revPBE predicts that the (11-20) facet of AuAg [R-3m, No. 166] (7.3 Å film) (remark: doubtful) has a DOS within ~0.2 eV of EF of 0.360 states/eV per atom.
DFT-PBE predicts that MoN [P63/mmc] has a DOS within ~0.4 eV of EF of 0.426 states/eV per atom.
DFT-PBE predicts that the (010) facet of BaPd2SbBi [Pmm2, No. 25] (12.2 Å film) has an electron work function of 3.69 eV.
DFT-PBE predicts that a neutral monovacancy (Vac_{C}) in carbon [Fd-3m, No. 227] (54-atom cell, from the pure elements) has an E_form of 6.04 eV. Measurements on C (graphite, P63/mmc) find a vacancy formation energy of 7 eV.
DFT-PBEsol gives the (100) facet of TiNbO4 [Cmmm, No. 65] (6.6 Å film) a surface formation energy of 0.64 J/m².
PET-MAD-S 1.6 (machine-learned potential) predicts that the (111) surface of AuIn2 [Fm-3m] (7.7 Å film) has a surface formation energy of 0.63 J/m².
DFT-PBE predicts that an isolated sheet of SnCuO2 (remark: doubtful) has an electron work function of 5.34 eV.
HSE06@PBE predicts that the (0001) facet of corundum-type diindium trioxide (9.8 Å film) has a theoretical E_gap of 2.65 eV. Experiment gives bulk In2O3 (corundum (α), R-3c) an optical gap of 3.7 eV.